Calculated properties

r²SCAN+rVV10 gives GdAtCl₂ (C2/m) a hole mass (at 3° from c) of 2.8 m_e, a hole mass (at 3° from the normal to the bc plane) of 7.9 m_e and a hole mass (along b) of 33 m_e.

r²SCAN+rVV10 gives SrCsCl₃ (P4/mbm) a hole mass (in the ab plane) of 5.2 m_e and a hole mass (along c) of 2.7 m_e.

r²SCAN+rVV10 predicts that ZnIn2Po4 (I-4) has a hole mass (in the ab plane) of 0.35 m_e and a hole mass (along c) of 0.46 m_e.

DFT-r2SCAN predicts that SnMg₂O₄ (Pbam) has a hole mass (along b) of 1.1 m_e, a hole mass (along a) of 2.3 m_e and a hole mass (along c) of 4.0 m_e.

r²SCAN+U predicts that NiAgP₄O₁₂ (C2/c) has a hole mass (at 11° from the normal to the ab plane) of 7.9 m_e, a hole mass (at 11° from a) of 9.8 m_e and a hole mass (along b) of 12 m_e.

r²SCAN+U predicts that Fe₂MgLaO₆ (P1) has a hole mass (at 4° from [110]) of 0.34 m_e, a hole mass (at 6° from [1−11]) of 1.8 m_e and a hole mass (at 4° from [1−1−1]) of 2.2 m_e.

DFT-r2SCAN predicts that Pb₃RaF₈ (I4/mmm) has a hole mass (in the ab plane) of 6.2 m_e and a hole mass (along c) of 5.2 m_e.

r²SCAN+rVV10 predicts that MnCaBaS₃ (Cmcm) has a hole mass (along c) of 1.6 m_e, a hole mass (along b) of 4.9 m_e and a hole mass (along a) of 20 m_e.

DFT-r2SCAN predicts that Na5PuO6 (C2/m) has a hole mass (at 29° from c) of 2.3 m_e, a hole mass (at 29° from the normal to the bc plane) of 7.8 m_e and a hole mass (along b) of 9.0 m_e.

r²SCAN+U+rVV10 gives MnCa₂NaBr₈ (P2/m) a hole mass (at 16° from [101]) of 1.1 m_e, a hole mass (at 11° from [10−1]) of 7.2 m_e and a hole mass (along b) of 20 m_e.

r²SCAN+U predicts that BiNi2BP2O10 (P21/m) has a hole mass (at 6° from a) of 7.5 m_e, a hole mass (at 6° from the normal to the ab plane) of 14 m_e and a hole mass (along b) of 15 m_e.

r²SCAN+rVV10 gives SnBeK₂Se₄ (I4̄) a hole mass (in the ab plane) of 1.0 m_e and a hole mass (along c) of 0.43 m_e.